Calculated properties

We ran r2SCAN on the LaOs₂Si₂(001) surface [I4/mmm, no. 139] (La-terminated, with Si beneath) and found that its work function is 2.08 eV.
We ran r2SCAN on the (100) surface of half-Heusler MgCuBi [F-43m] (ending in half a plane of Cu over MgBi) and found that its work function is 4.04 eV.
When the CoRu₃(0001) surface [P-6m2, no. 187] (Co-terminated, with Ru beneath) is calculated with r2SCAN, the work function is 4.47 eV.
We ran r2SCAN on the 8H-carborundum(10-10) surface [P6₃mc, no. 186] (terminated by a half-occupied layer of Si₂C₂, with Si₃C₃ beneath) and found that its work function is 4.85 eV. As measured, SiC (phase not stated) has a work function of 3.5 eV (effective Richardson value, thermionic emission).
We ran r2SCAN on the Cu₅Sn₂S₇(001) surface [C2, no. 5] (Cu-terminated, with S beneath) and found that its work function is 4.95 eV.
We ran r2SCAN on the CaBe2Ge2-type LaNi₂As₂(112) surface (NiAs-terminated, with La₂Ni₂As₂ beneath) and found that its work function is 3.87 eV.
We ran r2SCAN on the La₆Sn₃O₂(101) surface [I4/mmm, no. 139] (La-terminated, with O beneath) and found that its work function is 2.18 eV.
We ran r2SCAN on the Ti₃C₂O(10-1) surface [C2/m, no. 12] (Ti₃C₂O-terminated, with Ti₃C₂O beneath) and found that its work function is 3.22 eV.